{"compound": "cubic TiP2O7", "space_group": "Pa-3, no. 205", "system": "conduction electrons", "method": "r2SCAN + SOC", "Seebeck coefficient at 300 K (doping 1e+18 per cm³) [μV/K]": -640, "Seebeck coefficient at 300 K (doping 1e+19 per cm³) [μV/K]": -442, "Seebeck coefficient at 300 K (doping 1e+20 per cm³) [μV/K]": -249, "Seebeck coefficient at 300 K (doping 1e+21 per cm³) [μV/K]": -87}
{"compound": "Ta2CdBa3O9", "space_group": "P-3m1, no. 164", "method": "r2SCAN", "strongest infrared line [cm-1]": 153, "strongest infrared line's intensity [km/mol]": 2596, "total infrared intensity [km/mol]": 16720, "highest polar longitudinal frequency [cm-1]": 835}
{"compound": "zircon-type YAsO4", "system": "temperature: 600 K", "method": "r2SCAN", "cubic forces at classical thermal displacements percent of harmonic": 20, "four phonon percent of heat carrying phonons scattering": 11, "tunnelling percent of conductivity": 9}
{"compound": "La2TeO6", "space_group": "P2_12_12_1, no. 19", "system": "conduction electrons", "method": "r2SCAN + SOC", "Seebeck coefficient at 900 K (doping 1e+18 per cm³) [μV/K]": -596, "Seebeck coefficient at 900 K (doping 1e+19 per cm³) [μV/K]": -399, "Seebeck coefficient at 900 K (doping 1e+20 per cm³) [μV/K]": -209, "Seebeck coefficient at 900 K (doping 1e+21 per cm³) [μV/K]": -54}
{"compound": "HoNaSe2", "space_group": "R-3m, no. 166", "system": "conduction electrons", "method": "HSE06", "highest power factor over relaxation time (300 K) [×10¹⁰ W/(m K² s)]": 12, "highest power factor over relaxation time (600 K) [×10¹⁰ W/(m K² s)]": 33, "highest power factor over relaxation time (900 K) [×10¹⁰ W/(m K² s)]": 61}
{"compound": "TiMnO4", "space_group": "P2_1/c, no. 14", "system": "temperature: 600 K", "method": "r2SCAN+U", "frequency below which heat is carried in 100 nm grains (50%) [cm-1]": 146, "frequency below which heat is carried in 100 nm grains (90%) [cm-1]": 330}
{"compound": "BaNi(PO4)2", "space_group": "P-3", "system": "at 600 K", "method": "r2SCAN+U", "median speed (heat carriers along the best direction) [km/s]": 2.3, "median lifetime (heat carriers along the best direction) [ps]": 1.6}
{"compound": "Cu3VSeS3", "space_group": "R3m", "system": "holes", "method": "r2SCAN + SOC", "remark": "The undoped crystal's own electrons and holes change the coefficient by 10 μV/K or more up to 10¹⁸ per cm³ at 900 K, and the second set's often at heavier doping and lower temperature too. Those values hang on the gap, and on giving electrons and holes the same relaxation time. r2SCAN usually makes a gap too narrow. HSE06 gives these bands a gap of 1.88 eV", "Seebeck coefficient at 900 K (doping 1e+18 per cm³) [μV/K]": 626, "Seebeck coefficient at 900 K (doping 1e+19 per cm³) [μV/K]": 536, "Seebeck coefficient at 900 K (doping 1e+20 per cm³) [μV/K]": 341, "Seebeck coefficient at 900 K (doping 1e+21 per cm³) [μV/K]": 157}
{"compound": "B20 MnSi", "space_group": "P213", "system": "Mn 2p core level, reference: ferromagnetic MnP, in space group 62", "method": "r2SCAN", "binding energy from the Fermi level [eV]": 638.45, "binding energy shift [eV]": -0.25, "initial state part of the shift [eV]": -0.47, "screening part of the shift [eV]": 0.22}
{"compound": "BaCaFeN2", "space_group": "C2/m", "system": "at 300 K", "method": "r2SCAN", "frequency below which heat is carried (50%) [cm-1]": 44, "frequency below which heat is carried (90%) [cm-1]": 101}
{"compound": "NH4CsF2", "space_group": "Pnma, no. 62", "method": "HSE06", "electronic permittivity": 2.08, "refractive index": 1.44, "birefringence": 0.020, "reflectance below the gap": 0.033, "electronic polarisability [Å³ per formula unit]": 6.41}
{"compound": "clinopyroxene MgGeO3", "space_group": "C2/c", "method": "r2SCAN", "rms displacement at 298 K (Mg, a) [Å]": 0.078, "rms displacement at 298 K (Mg, b) [Å]": 0.073, "rms displacement at 298 K (Mg, c) [Å]": 0.069, "rms displacement at 298 K (Ge, a) [Å]": 0.060, "rms displacement at 298 K (Ge, b) [Å]": 0.064, "rms displacement at 298 K (Ge, c) [Å]": 0.060}
{"compound": "Ga4CdAs4Se", "space_group": "R3m, no. 160", "system": "conduction electrons", "method": "HSE06 + SOC", "Seebeck coefficient at 600 K (doping 1e+18 per cm³) [μV/K]": -242, "Seebeck coefficient at 600 K (doping 1e+19 per cm³) [μV/K]": -93}
{"compound": "VCr3AlS8", "space_group": "R3m, no. 160", "system": "temperature: 600 K", "method": "r2SCAN", "frequency below which heat is carried in 100 nm grains (50%) [cm-1]": 70, "frequency below which heat is carried in 100 nm grains (90%) [cm-1]": 151}
{"compound": "alpha-PtO2", "space_group": "P-3m1, no. 164", "method": "r2SCAN+rVV10 and r2SCAN", "electron Frohlich coupling": 0.350, "electron polaron binding [meV]": 28, "electron polaron mass [m_e]": 0.99, "hole Frohlich coupling": 0.598, "hole polaron binding [meV]": 47, "hole polaron mass [m_e]": 2.7}
{"compound": "Cu2Al6O17B4", "space_group": "Cm, no. 8", "method": "r2SCAN", "remark": "without LO-TO splitting", "highest zone-center phonon [cm⁻¹]": 1410}